First-principles data

Task: estimate the r2SCAN result for Cl interstitial in an amorphous Ga-Zn mixed oxide (Ga:Zn = 1:1 by moles of metal) (where the charge -1 state is a chloride ion with Cl bound to one Zn at 2.39 Å and another at 2.41 Å, Fermi energy at the conduction band edge, relative to half a Cl₂ molecule) (remark: a learned potential made the glass; not checked against measurements; one site in one model).
Answer: defect formation energy, q = -1 -1.75 eV

Task: estimate the r2SCAN on r2SCAN+rVV10 geometries result for a surface Hf atom (bonded to 5 O, and to O of the adsorbate; 1.2 Å below the adsorbate-free surface's top heavy atom) beside reacted O3 (split into HO2 (with H from the slab, on Hf) and H2NO (with NH2 from the slab, with no bond to the surface)) on aminated m-HfO₂(001) (3.8 μ-NH₂ nm⁻², 3.8 μ-OH nm⁻²) (surface coverage 0.95 nm⁻²) (remark: the surface is metastable, as it has a lower form; other products may be lower).
Answer: ground-state Bader charge of Hf 2.57 e and Bader atomic charge q(Hf) in the core-hole final state, hole charge counted 2.69 e

Task: estimate the RPBE on r2SCAN+rVV10 geometries result for a thin-film GaN(0001) capacitor (wurtzite phase, IrO₂-terminated SrIrO₃(001) electrodes, short-circuited) (8 cation planes, cubic perovskite SrIrO₃ electrodes strained to the film, single domain) (remark: the same calculation in r2SCAN+rVV10 missed its lab check; an electrode reconstructed; an interface reacted; sensitive to spin; includes any change in the interface's bonding).
Answer: electron barrier change ΔΦn upon polarization switching (away from the electrode minus toward it) 0.17 eV

Q: What does r2SCAN give for a Ga atom (bonded to 5 O at 1.89 to 2.05 Å) in amorphous InGaZnO_x (In/Ga/Zn molar ratio 1/4/1) (no defects, quench #7) (remark: such values missed their lab check; a learned potential made the glass)?
A: The C_Q(⁷¹Ga) is 15.9 MHz and the EFG asymmetry parameter η is 0.20.

Q: What does harmonic transition-state theory on rev-vdW-DF2 give for the reaction Ir(cyclo[C(CHCH3)CHCHCHCH])(cod)* → Ir(cod)* + cyclo[C(CHCH3)CHCHCHCH]* on Ir(211) (cod: 1,5-cyclooctadiene) (remark: this method missed its lab check on barriers; an adsorbate's ring lies on the surface, and has nearly left its metal)?
A: The log10 kf(200 °C) in s⁻¹ is 6.8, the log10 kf(300 °C) in s⁻¹ is 7.8 and the log10 kf(400 °C) in s⁻¹ is 8.6.

Task: estimate the HSE06 on r2SCAN+rVV10 geometries result for 2H-WSe₂:Br (P63/mmc, [Br] = 6.7×10²⁰ cm⁻³, 2.08% of Se sites) (bulk layered material, ordered neutral dopants, lattice constants fixed at pristine r2SCAN+rVV10 values, SOC neglected) (remark: this method missed its lab check; its carriers are neither clearly free nor bound).
Answer: computed dopant-induced band-gap change ΔEg between host-derived band edges -0.052 eV

Q: What does transition-state theory on PBEsol give for a single Pt adatom at an A step (with a square microfacet) of Zr(0001) (remark: the same calculation in r2SCAN+rVV10 missed its lab check on barriers)?
A: The intralayer hop rate per path on the terrace, 25 °C is 1.5e+06 s⁻¹, the intralayer hop rate per path on the terrace, 100 °C is 2.6e+07 s⁻¹, the intralayer hop rate per path on the terrace, 250 °C is 6.7e+08 s⁻¹ and the intralayer hop rate per path on the terrace, 400 °C is 4.1e+09 s⁻¹.

Task: estimate the r2SCAN on HSE06 geometries result for the Bi-P pair (Bi_Ge–P_Ge) in Ge (germanium) (at the measured lattice, charge +1, spin 1/2, about Cs symmetry, nucleus: Ge with 4 Ge at 2.43 to 2.44 Å, 3.76 Å from the atom with the most spin, mean of 2 alike) (remark: this charge is never the stable one; rough, as it's sensitive to the k-mesh; the isotropic part lacks core polarization).
Answer: a_iso(⁷³Ge) -11.0 MHz and anisotropic ⁷³Ge hyperfine coupling constant b (A∥ = a + 2b) -0.30 MHz

Task: estimate the ωB97X-D3(BJ) result for gaseous As(OH)(OiPr)2⁺ (doublet, cation of: hydroxydiisopropoxyarsine).
Answer: min. As-O distance (centre to ligand) 1.703 Å, longest centre–ligand distance r_max(As–O) 1.723 Å, smallest oxygen–arsenic–oxygen angle 104 degrees and largest oxygen–arsenic–oxygen bond angle 107 degrees

Task: estimate the r2SCAN ΔSCF result for an In atom (neighbours O at 2.07, 2.08, 2.17, 2.23 and 2.24 Å; nearest metal Zn at 3.08 Å; 3.94 Å from the defect) at an O vacancy (charge +2; the missing O was bonded to 3 In and 1 Zn; nearest metals In at 2.0 Å, Zn at 2.3 Å, In at 2.4 Å, In at 2.7 Å and In at 3.5 Å) in a-In-Zn-O (cation ratio In:Zn = 1:3) (remark: not checked against measurements; a learned potential made the glass; includes a lasting rearrangement of the glass; without the cell's charged background, about 0.2 eV higher per unit of positive charge).
Answer: core-electron binding energy shift ΔCEBE of In 3d from the In mean in the defect-free film -0.03 eV

Q: What does PBEsol give for the band of the umbrella of CH3 bonded to Si (3 modes per cell) at the reacting site after the step N-H* + SiMe3(NMe2) → N-SiMe3* + HNMe2 on β-Si₃N₄(10-10) covered with NH₂ (4.5 nm⁻²) and NH (4.5 nm⁻²) (lateral cell size 1.3 nm²) (remark: not checked against measurements; the product may have lower forms)?
A: The IR intensity per cell with the field normal to the surface is 29 km/mol.

Q: What does r2SCAN+rVV10 with HSE06 band edges give for Ta on Sb's site in stibnite Sb2S3 (Pnma) (on the 4c site with 5 S neighbours at a mean 2.70 Å) (remark: a lower state may be missing; a further charge may be stable)?
A: The maximum stable charge state, q_max is 2 e.

Task: estimate the PBEsol result for Cl randomly substituted for Rh in RhAl (rhodium aluminide) (No. 221) (Rh-site fraction 24%, overall site fraction 11.8/100) (remark: the lattice partly rebuilt itself on relaxing; a cell changed shape, which a film might not allow; not fully relaxed).
Answer: typical nearest-neighbour Cl–Cl separation 2.89 Å, typical separation of Cl from its nearest Rh neighbour 2.53 Å, typical separation of Cl from its nearest Al neighbour 2.32 Å, typical nearest-neighbour Rh–Rh separation 2.92 Å, typical separation of Rh from its nearest Al neighbour 2.48 Å and typical nearest-neighbour Al–Al separation 2.83 Å

Q: What does HISS give for an O vacancy with added H near the interface of amorphous Al2O3 on amorphous SiO2 (1.2 Å into the amorphous Al2O3 from interface 2) (remark: one site in one model; the same calculation in HSE06 missed its lab check)?
A: The thermodynamic charge-state transition energy (+1/-1) measured from the valence band top of amorphous Al₂O₃ is 4.92 eV.

Q: What does r2SCAN+rVV10 give for N2O adsorbed on bare Ni(111) (coverage 1.20 per nm², intact) (remark: at best metastable, as a reacted form is lower in r2SCAN+rVV10)?
A: The sum of the net atomic Bader charges over the adsorbate is -1.15 e, the adsorbate-induced work function change is 0.51 eV and the size of the Hirshfeld-partitioned spin moment on the adsorbed species is 0.09 Bohr magnetons.

Task: estimate the r2SCAN result for an In atom (with a share of the trapped electrons; neighbours O at 2.17, 2.19, 2.19 and 2.27 Å; nearest metal In at 2.99 Å; 1.89 Å from the defect) at an O vacancy with one H 2.9 Å away (charge -1; as H on metal; the missing O was bonded to 3 In and 1 Zn; the metals nearest to the vacant site are In at 1.9 Å, In at 2.1 Å, Zn at 2.2 Å, In at 2.2 Å and In at 3.6 Å) in amorphous InGaZnO_x (In/Ga/Zn molar ratio 4/1/1) (remark: such values missed their lab check, which had only other elements; a learned potential made the glass; it may ionize in a larger cell; metals trap two of the electrons, and in HSE06 such forms are almost never as stable as charge +1).
Answer: ¹¹⁵In quadrupolar coupling constant C_Q 229 MHz and EFG asymmetry parameter η 0.54

Task: estimate the r2SCAN molecular dynamics result for the Al primary knock-on atom (PKA) in AlAs (aluminum arsenide) (No. 216) (10.9 eV PKA bonded to 4 As, 144-atom supercell, 0 K, recoil along [-1 1 0.2], 43° from the direction to a bonded neighbor, impact parameter 0.6 Å relative to the Al atom 4.0 Å ahead, single trajectory).
Answer: time at which the potential energy reaches its maximum 139.4 fs, PKA displacement at the potential energy maximum 4.87 Å, minimum Al–Al distance reached in the cell 2.46 Å, closest approach between any aluminum atom and any arsenic atom in the cell 1.93 Å and minimum As–As distance reached in the cell 3.08 Å

Q: What does HSE06 on r2SCAN geometries give for a Ga atom (bonded to 3 O and 1 H; to 4 O without the defect; 1.73 Å from the defect) at an O vacancy holding one H (charge +1; as H on metal; the missing O was bonded to 3 Ga; nearest metals Ga at 1.6 Å, Ga at 1.9 Å, Ga at 3.0 Å, Ga at 3.2 Å and Ga at 3.6 Å) in a-Ga-Zn-O (cation ratio Ga:Zn = 5:1) (remark: such values missed their lab check; a learned potential made the glass; includes a lasting rearrangement of the glass)?
A: The C_Q(⁷¹Ga) is -33.8 MHz.

Q: What does CCSD(T)//ωB97X-D3(BJ) give for the gas-phase ion-pair formation e⁻ + Te(NEt2)(OH) → Te(OH)⁻ + NEt2⁺ (rearranged) + e⁻ (remark: not checked against measurements)?
A: The thermodynamic threshold (T = 0 K) is 5.35 eV.

Q: What does HSE06 on r2SCAN geometries give for AlN (P63mc) with Ge on 6.25% of the Al sites (3.0×10²¹ cm⁻³) (periodic array of neutral dopants, at the undoped r2SCAN lattice, no spin-orbit coupling) (remark: not checked against measurements; its carriers are neither clearly free nor bound)?
A: The total spin moment per impurity is 0.78 Bohr magnetons, the μ(Ge) is 0.20 Bohr magnetons and the contribution of Ge's neighbours to the magnetic moment is 0.34 Bohr magnetons.

Q: What does harmonic transition-state theory on optB88-vdW//rev-vdW-DF2 give for the reaction AlH(CH3)2* → AlH(CH3)* + CH3* on Al-terminated γ-TiAl(110) precovered with 3.7 CH3CH(CH3)O per nm² (simulation cell of 1.37 nm² in the surface plane) (remark: the same calculation in rev-vdW-DF2 missed its lab check on clean surfaces' barriers; the layer rearranges into a higher form than its reference, and a lower one may exist; the search may have missed a lower arrangement of the layer; the barrier may be far too high, as the top wasn't joined to the reactant; any barrier to entering the layer is left out; no saddle, as the path falls straight to the products; further bonds break past the saddle)?
A: The log₁₀ of the reaction probability per gas-surface collision at 300 °C, without blocking by the layer is -1.1.

Task: estimate the rev-vdW-DF2 result for a freestanding 2H-phase WSe₂ monolayer with one W atom replaced by Ti under 2% in-plane biaxial tension (remark: not checked against measurements).
Answer: zero-charge defect formation energy, elemental metal reservoirs hcp Ti and bcc W -0.86 eV

Task: estimate the r2SCAN result for beryllium and titanium co-doped GaN, hexagonal BN-like polymorph with planarity enforced, 16.7% and 16.7% of cation sites respectively (stress-free, Ga₃₂Be₈Ti₈N₄₈ SQS supercell, one configuration) (remark: not checked against measurements).
Answer: energy relative to the wurtzite phase 315.4 meV per formula unit

Q: What does DD-PBE0 on HSE06 geometries give for the B-Hf pair (B_Si–Hf_Si) in quartz (silica) (No. 154) (charge 0, spin 1/2, about C1 symmetry, nucleus: O with 1 B at 1.48 Å and 1 Hf at 2.03 Å, with the most spin)?
A: The ¹⁷O isotropic hyperfine coupling constant is -71.2 MHz, the anisotropic ¹⁷O hyperfine coupling constant b (A∥ = a + 2b) is -97.3 MHz, the ¹⁷O nuclear quadrupole coupling e²Qq/h is -10.2 MHz and the integrated spin magnetization in the atom's Voronoi volume is 0.615 electrons.

Q: What does r2SCAN+rVV10 give for the reaction O-ZnEt* + H2O → O-Zn(OH)* + C2H6 (co-reactant's ligand exchange; following O-H* + ZnEt2 → O-ZnEt* + C2H6; the grafted Zn is bonded to one O and one OH of the surface) on hydroxylated rutile SnO2(110), with 4.7 terminal OH and 4.7 bridging OH per nm² (1.29 nm² cell) (remark: not checked against measurements; sensitive to the slab's thickness)?
A: The reactant adsorption energy (negative if bound) is -0.92 eV and the overall reaction energy at the best site found, separated reactants to separated products is -0.53 eV.

Task: estimate the r2SCAN result for an O vacancy near the interface of HfO2/SiO2 on Si(001) (4.6 Å into the amorphous HfO2 from interface 3, the second interface of SiO2 with HfO2, at a site bonded to 3 Hf) (remark: one site in one model; one charge is only metastable; includes a wider rearrangement of the stack; not converged with the cell's size; a lower structure may be missing; the same calculation in HSE06 missed its lab check).
Answer: defect level (+2/+1) above EV of silicon 0.90 eV

Q: What does PBE0-D3(BJ)//ωB97X-D3(BJ) give for the gas-phase reaction of (1,3-butadiene)(cyclopentadienyl)rhodium with HCl to form Rh(CH₂CHCHCH₂)Cl and cyclopentadiene (remark: the same calculation in ωB97M-V missed its lab check on activation energies; the saddle lies below the separated products; part of the path wasn't followed, so the barrier may be higher)?
A: The ΔH‡ (298 K, singlet path, vs. separated reactants) is 88.2 kJ mol⁻¹.

Task: estimate the HISS result for missing O atom near the interface of an Al₂O₃ film on GaN(0001) (1.7 Å into the amorphous Al2O3 from interface 2, the N face, (000-1), of GaN against Al2O3, total charge +1, reaction: H in the O vacancy → the vacancy + H on a nearby anion) (remark: one path at one site in one model; an end point may not be fully relaxed; the path dips below its end; not checked against measurements).
Answer: ΔE_rxn 2.79 eV

Task: estimate the RPBE result for a substitutional Hf impurity (Hf_Ta) in bcc tantalum (remark: the same calculation in PBEsol missed its lab check).
Answer: diagonal component of the isotropic elastic dipole tensor, P11 = P22 = P33 (positive for lattice expansion) 4.3 eV

Task: estimate the PBEsol on HSE06 geometries result for the Mg-vacancy pair (Mg_B–V_N) in h-boron nitride (at the measured lattice, charge -1, spin 1/2, about Cs symmetry, nucleus: Mg with 3 N at 1.91 to 2.34 Å, part of the defect, 2.36 Å from the atom with the most spin).
Answer: CQ(²⁵Mg) 17.3 MHz and integrated spin magnetization in the atom's Voronoi volume 0.081 electrons

Q: What does r2SCAN give for V_C near the SiO₂/4H-SiC(11-20) interface (site coordinated to 4 Si in the 4H-SiC layer, at a distance of 2.3 Å from interface 1) (remark: one site in one model; one charge is only metastable; involves a charge that breaks a bond of the interface's own; the same calculation in HSE06 missed its lab check)?
A: The -1/-2 CTL referenced to the 4H-SiC VBM is 2.72 eV.

Q: What does LDA give for polar orthorhombic ZrO₂ (space group 29) with cation-site Sc at 12.5% and compensating O vacancies on 3.12% of the O sublattice (epitaxially strained to the (001) plane of the polar phase at 0% biaxial strain, in its own lowest-energy orientation, single Zr₂₈Sc₄O₆₂ SQS) (remark: not checked against measurements)?
A: The computed energy band gap (counting any defect levels) is 3.67 eV.